DFT (PBEsol) gives N on the O site in alpha-Al2O3 (charge-neutral, 1 unpaired spin) a separation between the nitrogen atom and each of its 2 nearest aluminum atoms of 1.89 Å, a N–Al bond-stretching force constant (2 nearest Al neighbours) of 9.7 eV/Å², a N–Al distance (3rd to 4th nearest Al atoms) of 2.01 Å and a spring constant for stretching between nitrogen and the 3rd to 4th closest aluminum atoms of 2.3 eV/Å².
HSE06 hybrid DFT predicts that N on the P site in zinc-blende AlP (charge state q = 0) has a separation between the nitrogen atom and each of its 4 nearest aluminum atoms of 2.02 Å and a N–Al bond-stretching force constant (4 nearest Al neighbours) of 3.4 eV/Å².